{"formula": "gas-phase dissociative ionization e⁻ + TeH(SMe) → TeH + SMe⁺ + 2 e⁻", "xc": "B2GP-PLYP-D3(BJ)//ωB97X-D3(BJ)", "remark": "not checked against measurements", "Eth (thermochemical, 0 K) [eV]": 11.15}
{"formula": "the gas-phase ion-pair formation e⁻ + AsOBr2 → AsOBr⁺ + Br⁻ + e⁻", "xc": "PBE0-D3(BJ)//ωB97X-D3(BJ)", "remark": "not checked against measurements", "Eth (thermochemical, 0 K) [eV]": 8.10}
{"formula": "electron-attachment-induced fragmentation of vapor-phase MoH2Cl4 into MoH2Cl3⁻ and neutral Cl", "xc": "CCSD(T)//ωB97X-D3(BJ)", "remark": "not checked against measurements; a large triples correction; the neutral has a lower form", "Eth (thermochemical, 0 K) [eV]": -0.71}
{"formula": "capture of a free electron by vapor-phase Co(CO)(NO)(PH3) with dissociation to Co(NO)(PH3)⁻ + CO", "xc": "PBE0-D3(BJ)//ωB97X-D3(BJ)", "remark": "not checked against measurements", "Eth (thermochemical, 0 K) [eV]": 1.01}
{"formula": "gas-phase dissociative electron attachment e⁻ + Al(vinyl)Cl → Al(vinyl)⁻ + Cl", "xc": "ωB97M-V//ωB97X-D3(BJ)", "remark": "not checked against measurements", "Eth (thermochemical, 0 K) [eV]": 3.47}
{"formula": "the gas-phase dissociative electron attachment e⁻ + C5F12 → CF3CF2CF2CF2CF2⁻ + F", "case": "parent molecule: perfluoropentane", "xc": "PBE0-D3(BJ)//ωB97X-D3(BJ)", "remark": "not checked against measurements", "Eth (thermochemical, 0 K) [eV]": 3.24}
{"formula": "the gas-phase dissociative electron attachment e⁻ + SiHF2I → SiF2I⁻ + H", "xc": "B2GP-PLYP-D3(BJ)//ωB97X-D3(BJ)", "remark": "not checked against measurements", "Eth (thermochemical, 0 K) [eV]": 1.07}
{"formula": "gas-phase ion-pair dissociation e⁻ + BF2Br → BFBr⁺ + F⁻ + e⁻", "xc": "ωB97M-V//ωB97X-D3(BJ)", "remark": "not checked against measurements", "Eth (thermochemical, 0 K) [eV]": 11.47}
{"formula": "the gas-phase dissociative ionization e⁻ + HCHO → CH2⁺ + O + 2 e⁻", "xc": "r2SCAN-D4//ωB97X-D3(BJ)", "remark": "not checked against measurements", "Eth (thermochemical, 0 K) [eV]": 17.99}
{"formula": "gas-phase dissociative ionization e⁻ + C6H6 → Ph + H⁺ + 2 e⁻", "case": "parent molecule: benzene", "xc": "ωB97M-V//ωB97X-D3(BJ)", "Eth (thermochemical, 0 K) [eV]": 18.28}
{"formula": "gas-phase dissociative ionization e⁻ + GeCl3(NEtMe) → GeCl3⁺ + NEtMe + 2 e⁻", "xc": "r2SCAN-D4//ωB97X-D3(BJ)", "remark": "not checked against measurements", "Eth (thermochemical, 0 K) [eV]": 11.32}
{"formula": "gas-phase dissociative electron attachment e⁻ + SiMe(NEt2) → Si(NEt2)⁻ + CH3", "xc": "PBE0-D3(BJ)//ωB97X-D3(BJ)", "remark": "not checked against measurements; a ground state's spin is unsure", "Eth (thermochemical, 0 K) [eV]": 2.73}
{"formula": "the gas-phase dissociative ionization e⁻ + HNO3 → NO2⁺ + OH + 2 e⁻", "case": "parent molecule: nitric acid", "xc": "r2SCAN-D4//ωB97X-D3(BJ)", "Eth (thermochemical, 0 K) [eV]": 11.67}
{"formula": "the gas-phase dissociative ionization e⁻ + Ta(OMe)3 → Ta(OMe)2⁺ + OCH3 + 2 e⁻", "xc": "r2SCAN-D4//ωB97X-D3(BJ)", "remark": "not checked against measurements; a ground state's spin is unsure", "Eth (thermochemical, 0 K) [eV]": 11.02}
{"formula": "the gas-phase dissociative electron attachment e⁻ + WO2Cl → WOCl + O⁻", "xc": "PBE0-D3(BJ)//ωB97X-D3(BJ)", "remark": "not checked against measurements", "Eth (thermochemical, 0 K) [eV]": 5.56}
{"formula": "electron-attachment-induced fragmentation of vapor-phase BCl2I into BCl2⁻ and neutral I", "xc": "CCSD(T)//ωB97X-D3(BJ)", "remark": "not checked against measurements", "Eth (thermochemical, 0 K) [eV]": 1.93}
{"formula": "gas-phase dissociative electron attachment e⁻ + GeMe3(OSiH3) → GeMe3⁻ + SiH3O", "xc": "r2SCAN-D4//ωB97X-D3(BJ)", "remark": "not checked against measurements", "Eth (thermochemical, 0 K) [eV]": 3.45}
{"formula": "gas-phase dissociative ionization e⁻ + TiCl(OMe) → TiCl⁺ + OCH3 + 2 e⁻", "xc": "CCSD(T)//ωB97X-D3(BJ)", "remark": "not checked against measurements", "Eth (thermochemical, 0 K) [eV]": 12.11}
{"formula": "the gas-phase dissociative ionization e⁻ + TeCl(SMe) → Te(SMe) + Cl⁺ + 2 e⁻", "xc": "CCSD(T)//ωB97X-D3(BJ)", "remark": "not checked against measurements", "Eth (thermochemical, 0 K) [eV]": 15.48}
{"formula": "dissociative electron ionisation of an isolated RhF2(OH) molecule into RhF(OH)⁺, atomic fluorine and 2 outgoing electrons", "xc": "r2SCAN-D4//ωB97X-D3(BJ)", "remark": "not checked against measurements", "Eth (thermochemical, 0 K) [eV]": 13.17}
{"formula": "ionizing collision of an electron with a free CCl2I2 molecule producing CClI2 + Cl⁺ + 2e", "xc": "B2GP-PLYP-D3(BJ)//ωB97X-D3(BJ)", "remark": "this method's mean absolute error is over its lab check's limit", "Eth (thermochemical, 0 K) [eV]": 15.67}
{"formula": "the gas-phase dissociative ionization e⁻ + Mo(C2Me2)(CO)4 → Mo(CO)4 + MeC≡CMe⁺ + 2 e⁻", "case": "C2Me2: 2-butyne", "xc": "B2GP-PLYP-D3(BJ)//ωB97X-D3(BJ)", "remark": "not checked against measurements", "Eth (thermochemical, 0 K) [eV]": 11.20}
{"formula": "gas-phase dissociative electron attachment e⁻ + ZnMe(OH) → ZnMe + OH⁻", "xc": "ωB97M-V//ωB97X-D3(BJ)", "remark": "not checked against measurements", "Eth (thermochemical, 0 K) [eV]": 2.66}
{"formula": "gas-phase dissociative ionization e⁻ + GaMe3(OMe2) → GaMe2(OMe2) + CH3⁺ + 2 e⁻", "xc": "r2SCAN-D4//ωB97X-D3(BJ)", "remark": "not checked against measurements", "Eth (thermochemical, 0 K) [eV]": 13.21}
{"formula": "capture of a free electron by vapor-phase Mn(CO)5 with dissociation to Mn(CO)4⁻ + CO", "xc": "PBE0-D3(BJ)//ωB97X-D3(BJ)", "remark": "not checked against measurements", "Eth (thermochemical, 0 K) [eV]": -0.31}
{"formula": "dipolar dissociation (DD) channel e⁻ + Ru(NH2)3 → [NH2]⁻ + [Ru(NH2)2]⁺ + e⁻ (gas phase)", "xc": "CCSD(T)//ωB97X-D3(BJ)", "remark": "not checked against measurements", "Eth (thermochemical, 0 K) [eV]": 9.84}
{"formula": "gas-phase dissociative ionization e⁻ + PGMEA → CH3CHOC(O)CH3⁺ + CH2OMe + 2 e⁻", "case": "parent molecule: 1-methoxy-2-propyl acetate", "xc": "PBE0-D3(BJ)//ωB97X-D3(BJ)", "Eth (thermochemical, 0 K) [eV]": 10.12}
{"formula": "the gas-phase dissociative ionization e⁻ + CHCl=CHCl → CHCl⁺ + CHCl + 2 e⁻", "case": "parent molecule: (Z)-1,2-dichloroethylene", "xc": "PBE0-D3(BJ)//ωB97X-D3(BJ)", "remark": "a ground state's spin is unsure", "Eth (thermochemical, 0 K) [eV]": 15.85}
{"formula": "gas-phase dissociative electron attachment e⁻ + BMe2 → BMe + CH3⁻", "xc": "B2GP-PLYP-D3(BJ)//ωB97X-D3(BJ)", "remark": "not checked against measurements", "Eth (thermochemical, 0 K) [eV]": 3.28}
{"formula": "dissociation of an isolated NbOF molecule into NbO and F⁻ upon capture of a free electron", "xc": "ωB97M-V//ωB97X-D3(BJ)", "remark": "not checked against measurements", "Eth (thermochemical, 0 K) [eV]": 2.52}
{"formula": "gas-phase dissociative electron attachment e⁻ + MeNO2 → CH2NO2 + H⁻", "case": "parent molecule: nitromethane", "xc": "PBE0-D3(BJ)//ωB97X-D3(BJ)", "remark": "not checked against measurements", "Eth (thermochemical, 0 K) [eV]": 3.55}
{"formula": "gas-phase ion-pair formation e⁻ + MgH(OiPr) → Mg(OiPr)⁺ (rearranged) + H⁻ + e⁻", "xc": "ωB97M-V//ωB97X-D3(BJ)", "remark": "not checked against measurements", "Eth (thermochemical, 0 K) [eV]": 9.33}